r²SCAN+rVV10 run on Ga2BaTe2Se2 (#66) finished: crystal density = 5.09 g/cm3, formation energy with respect to competing phases = 19 meV/atom, crystal binding energy relative to isolated atoms = 3.76 eV atom⁻¹